HSE06 on r²SCAN geometries gives a Ga atom (bonded to 4 O; 3.65 Å from the defect) at an O vacancy holding one H (charge +1; as H on metal; the missing O was bonded to 1 In, 1 Ga and 2 Zn; nearest metals Ga at 1.9 Å, In at 2.3 Å, Zn at 2.6 Å, Zn at 3.1 Å and In at 3.6 Å) in amorphous InGaZnO<sub>4</sub> (remark: such values missed their lab check; a learned potential made the glass; includes a lasting rearrangement of the glass) a nuclear quadrupole coupling constant C_Q of ⁷¹Ga of 14.0 MHz.
r²SCAN+rVV10 predicts that the reaction Si-O + HBr → Si-Br + H-O of one molecule with one Si-O bond in PSG with a 1:8 P:Si atomic ratio (modeled as Si<sub>32</sub>P<sub>4</sub>O<sub>74</sub>) (at one 1.61 Å bond picked as typical, with the attacked Si bonded to 4 O, and the leaving O to 2 Si at an angle of 162° to the bond, with the molecule beside it, before it reacts) (remark: the glass is a bond-switching model) has an internuclear distance r between the attacked silicon and the leaving oxygen of 1.62 angstrom, a distance between the attacked Si and the Br of the molecule of 3.75 angstrom, a distance d(Br–H) between the molecule's Br and the H being transferred of 1.44 angstrom and a separation between the departing oxygen and the hydrogen being transferred of 4.09 angstrom.
DFT (PBEsol) gives a perovskite (SrTiO<sub>3</sub>)_8 cell with Y occupying 1 and Ta occupying 1 of the Ti positions (lowest arrangement found, stress-free, space group P1) (remark: not checked against measurements) a lowest zone-centre optical mode frequency (40-atom cell, LO–TO splitting neglected) of 67 cm^-1 and a maximum zone-center optical frequency ω<sub>max</sub> for the 40-atom cell excluding LO-TO splitting of 841 cm^-1.
DD-RSH-CAM gives lithium replacing zirconium in t-zirconium oxide (remark: a further charge may be stable) a highest stable charge state of 2 e and a lowest value of q among the stable charge states of -3 e.
HSE06 hybrid DFT predicts that the hydrogen interstitial next to a single vacancy in diamond-cubic germanium in Fd-3m (net spin 0 μB at charge -1 and 1 μB at charge -2) (remark: the spin is unsure; such values missed their lab check) has a photoluminescence linewidth at 0 K for recombination of a conduction-band electron with the defect in charge state -1 of 0.07 eV and a full width at half maximum of the emission band at 0 K for hole capture at charge -2 of 0.04 eV.
LAK gives orthorhombic CoTaB<sub>2</sub> in Pnma (r2SCAN structure, axes b < a < c) a G/A (ballistic) across (111) of 0.248 ×10¹⁵ S/m².
r²SCAN+rVV10 predicts that H2 adsorbed on methylated amorphous SiO2 (a model of SiOCH), with 2.8 Si-CH3 and 1.4 OH per nm², carrying the product of O-H* + Ru(PhEt)(Et-chd) → O-Ru(PhEt)(Et-chd·H)* (1.45 nm² cell) (remark: one patch of a glass that a learned potential made; the slab may have a lower form) has an interatomic distance of the closest molecule–surface hydrogen–hydrogen pair of 2.46 angstrom and a net Bader charge on the adsorbed molecule of 0.00 e.
B2GP-PLYP-D3(BJ)//ωB97X-D3(BJ) predicts that the gas-phase dissociation InCpMe2 → InMe2 + Cp (remark: not checked against measurements) has a bond dissociation energy (BDE) at 0 K of 2.70 eV.